{"compound": "Bi2SbAsS4I4", "space_group": "Pm, No. 6", "method": "PET-OMat-S+D3(BJ) (machine-learned potential)", "remark": "doubtful: the cell and its end members may not have kept one structure", "energy of mixing from BiSbS2I2 and BiAsS2I2 in the Pmc21 structure [meV/atom]": 0.644}